Calculations on Ge–Te–Se glass (36 at.% Ge, 35 at.% Te and 29 at.% Se) with r2SCAN+rVV10 (remark: a learned potential made the glass; its conductivities tend to be high) yield a Cahill–Pohl κ_min at room temperature of 0.28 W/(m K), a Cahill-Pohl minimum thermal conductivity at high temperature of 0.28 W/(m K), a longitudinal sound velocity of 2.37 km/s and a S-wave velocity of 1.32 km/s.
With r2SCAN+rVV10, we obtain for Ge–Se–S glass (16 at.% Ge, 54 at.% Se and 30 at.% S) (remark: a learned potential made the glass) a dielectric constant (electronic part) of 5.56 and a zero-frequency dielectric constant of 6.73.
Calculations on amorphous Ti32Zr26W24B18 with DFT (r2SCAN) (remark: a learned potential made the glass; this method failed its lab check) yield a thermal conductivity κ at 100 K of 1.75 W/(m K), a thermal conductivity κ at 150 K of 2.49 W/(m K), a thermal conductivity κ at 200 K of 3.22 W/(m K), a thermal conductivity κ at 250 K of 3.93 W/(m K), a thermal conductivity κ at 400 K of 6.09 W/(m K) and a thermal conductivity κ at 500 K of 7.56 W/(m K).
Calculations on Ge–As–Sb–Te glass (41 at.% Ge, 20 at.% As, 8 at.% Sb and 31 at.% Te) with r2SCAN+rVV10 (remark: a learned potential made the glass) yield a phonon heat capacity C_v(100 K) in the harmonic approximation of 0.194 J/g·K, a phonon heat capacity C_v(150 K) in the harmonic approximation of 0.227 J/g·K, a phonon heat capacity C_v(200 K) in the harmonic approximation of 0.242 J/g·K, a phonon heat capacity C_v(250 K) in the harmonic approximation of 0.250 J/g·K, a phonon heat capacity C_v(300 K) in the harmonic approximation of 0.254 J/g·K and a phonon heat capacity C_v(400 K) in the harmonic approximation of 0.259 J/g·K.
Calculations on non-crystalline ZTO (Sn:Zn = 63:37) with r2SCAN+rVV10 (remark: a learned potential made the glass) yield a phonon heat capacity C_v(500 K) in the harmonic approximation of 0.471 J/g·K and a phonon heat capacity C_v(600 K) in the harmonic approximation of 0.486 J/g·K.
With r2SCAN+rVV10, we obtain for amorphous As39Te33Se28 (remark: a learned potential made the glass) a mass density of 5.00 g/cm3.
With r2SCAN+rVV10, we obtain for In0.54Sn0.4Si0.06Ox glass (remark: a learned potential made the glass; this method failed its lab check; its conductivities tend to be low) a κ_AF at 100 K of 0.432 W/(m K), a κ_AF at 150 K of 0.568 W/(m K), a κ_AF at 200 K of 0.661 W/(m K), a κ_AF at 250 K of 0.725 W/(m K), a κ_AF at 400 K of 0.824 W/(m K) and a κ_AF at 500 K of 0.853 W/(m K).
With r2SCAN+rVV10, we obtain for amorphous Si67H20C13 at 2.402 g/cm³ (remark: a learned potential made the glass; the alloy has partly unmixed) a phonon heat capacity C_v(100 K) in the harmonic approximation of 0.294 J/g·K, a phonon heat capacity C_v(150 K) in the harmonic approximation of 0.466 J/g·K, a phonon heat capacity C_v(200 K) in the harmonic approximation of 0.604 J/g·K, a phonon heat capacity C_v(250 K) in the harmonic approximation of 0.709 J/g·K, a phonon heat capacity C_v(300 K) in the harmonic approximation of 0.788 J/g·K and a phonon heat capacity C_v(400 K) in the harmonic approximation of 0.897 J/g·K.